{"compound": "LaYGe₂", "space_group": "Pmc2₁, No. 26", "method": "DFT (r2SCAN)", "hydrostatic bulk modulus [GPa]": 75.1}
{"compound": "Ag₃(CO₃)₂", "space_group": "P1̄, No. 2", "method": "r2SCAN+rVV10", "mean net atomic charge of Ag from Bader analysis [e]": 0.78, "mean net atomic charge of C from Bader analysis [e]": 2.35, "mean net atomic charge of O from Bader analysis [e]": -1.18}
{"compound": "Hf₃Ru₅B₂", "space_group": "P4/mbm, No. 127", "method": "DFT (r2SCAN)", "ε_1 at 633 nm": 15, "imaginary part of the dielectric constant at a wavelength of 633 nm": 18}
{"compound": "Ni6GaAl5", "space_group": "Cmmm", "method": "DFT (r2SCAN)", "3d-projected local density of states at the Fermi level per eV per nickel atom": 0.45, "4s-projected local density of states at the Fermi level per eV per gallium atom": 0.046, "4p-projected local density of states at the Fermi level per eV per gallium atom": 0.24, "3p-projected local density of states at the Fermi level per eV per aluminum atom": 0.23}
{"compound": "MgHfPdAu", "space_group": "F4̄3m, No. 216", "method": "DFT (r2SCAN)", "unscreened Drude plasma frequency ħω_p [eV]": 5.93, "lowest volume plasmon energy E_p [eV]": 11.89, "negative of the ratio of the real to the imaginary part of the permittivity at 633 nm": 0.74, "solar absorptance of an opaque sample [%]": 34, "visible light transmittance of a 10 nm film [%]": 50, "mean interband ε″ (800–2500 nm)": 30}
{"compound": "Sr₃Ga₂Sn₄", "space_group": "C2/m, No. 12", "method": "DFT (r2SCAN)", "mean net atomic charge of Sr from Bader analysis [e]": 1.36, "mean net atomic charge of Ga from Bader analysis [e]": -0.26, "mean net atomic charge of Sn from Bader analysis [e]": -0.89}
{"compound": "TlPuO₄", "space_group": "P2₁/c, No. 14", "method": "r2SCAN+U", "modulus of the Pu atomic spin moment with SO coupling [μB]": 0.93}
{"compound": "Co(SO₄)₂", "space_group": "P1, No. 1", "method": "r2SCAN+U", "stiffness coefficient c24 [GPa]": -1.5, "stiffness coefficient c25 [GPa]": -6.1, "stiffness coefficient c26 [GPa]": -1.2, "stiffness coefficient c34 [GPa]": 7.4, "stiffness coefficient c35 [GPa]": -4.6, "stiffness coefficient c36 [GPa]": -2.7}